Computed values

Task: estimate the DFT-r2SCAN result for Ir$_2$CuAl$_8$ (Immm, #71).
Answer: formation energy from the elements -0.51 eV/atom

Q: What does r²SCAN+rVV10 give for RbNa$_2$SbBr$_6$ (R3, #146)?
A: The Rb 4p orbital occupancy per atom is 6.0, the DOS-weighted average of E − E$_{VBM}$ over occupied Rb 4p states is -9.58 eV, the Sb 5s orbital occupancy per atom is 2.0, the DOS-weighted average of E − E$_{VBM}$ over occupied Sb 5s states is -7.32 eV, the Sb 5p orbital occupancy per atom is 2.1 and the Br 4p orbital occupancy per atom is 5.5.

Task: estimate the DFT-r2SCAN result for Pt$_5$Al$_2$Si (Pbam, #55).
Answer: g(E$_F$) 0.37 per eV per atom

Task: estimate the DFT-r2SCAN result for Ti$_6$MnCo$_5$ (Immm, #71).
Answer: magnetisation μ$_{0M}$ 0.27 T and degree of spin polarisation at the Fermi energy 65 %

Q: What does DFT-r2SCAN give for Pd$_7$BiP$_2$ (I4/mmm, #139)?
A: The calculated band gap in the presence of spin-orbit coupling is 0.00 eV.

Q: What does DFT-r2SCAN give for La$_3$AlO$_6$ (Cmc2$_1$, #36)?
A: The elastic constant C$_{11}$ is 195 GPa, the elastic constant C$_{12}$ is 73.2 GPa, the elastic constant C$_{13}$ is 91.5 GPa, the elastic constant C$_{22}$ is 189 GPa, the elastic constant C$_{23}$ is 93.4 GPa and the elastic constant C$_{33}$ is 234 GPa.

Q: What does DFT-r2SCAN give for Pd$_5$Bi (C2/m, #12)?
A: The avg. Bader vol. (Pd) is 16.0 Å^3 and the avg. Bader vol. (Bi) is 18.1 Å^3.

Task: estimate the DFT-r2SCAN result for La$_2$Ni$_9$Si (Cmmm, #65).
Answer: bulk resistivity times mean free path along the axis where the product is largest 20.6 ×10⁻¹⁶ Ω m² and spin polarization of the current 12 %

Task: estimate the r²SCAN+U result for orthorhombic K2UI5 (Pnma).
Answer: c-axis hole mass m$_h$,c 20 m₀ and m*$_h$,b 23 m₀

Task: estimate the DFT-r2SCAN result for Mn$_4$Ge$_7$ (P$\bar{4}$c2, #116).
Answer: magnetic moment per atom 0.00 μ_B/atom

Task: estimate the DFT-r2SCAN result for CaLaYAg (P4mm, #99) (remark: metallic, and in good metals electrons carry most of the heat).
Answer: κ$_e$ at 300 K (Wiedemann–Franz, PBEsol) 8.2 W m-1 K-1, Pugh's ductility index (B/G) 1.79, P-wave velocity V$_P$ 3.37 km s⁻¹, shear wave velocity 1.91 km s⁻¹, average sound velocity 2.13 km s⁻¹, Debye temperature θ$_D$ 200 K and minimum lattice thermal conductivity κ$_{min}$ 0.40 W m-1 K-1

Task: estimate the r²SCAN+rVV10 result for Pd$_2$PtBi$_6$ (P$\bar{3}$1m, #162).
Answer: bulk resistivity times mean free path along the axis where the product is largest 18.3 ×10⁻¹⁶ Ω m²

Task: estimate the DFT-r2SCAN result for V$_6$GaAl$_2$ (P$\bar{1}$, #2).
Answer: average V Bader charge 0.21 e, average Ga Bader charge -0.94 e and average Al Bader charge -0.15 e

Task: estimate the DFT-HSE06 result for tetragonal K2MgSiTe4 (I-42m).
Answer: calculated band gap E$_g$ 1.97 eV

Task: estimate the DFT-r2SCAN result for ZnAl2 (I4/mmm).
Answer: bulk resistivity times mean free path along the axis where the product is largest 5.91 ×10⁻¹⁶ Ω m²

Q: What does DFT-r2SCAN give for LaCoGa5 (P4/mmm)?
A: The elastic constant C$_{11}$ is 168 GPa, the elastic constant C$_{12}$ is 40.5 GPa, the elastic constant C$_{13}$ is 45.1 GPa, the elastic constant C$_{33}$ is 167 GPa, the elastic constant C$_{44}$ is 50.9 GPa and the elastic constant C$_{66}$ is 55.2 GPa.